Simulation summary

β-SiC (+1.2% shear strain between [001] and [110]) was studied in DFT-PBE, where its mean distance to the nearest neighbour equals 1.893 Å, its shortest distance from Si to its first shell of neighbours equals 1.893 Å and its longest distance from Si to its first shell of neighbours equals 1.906 Å.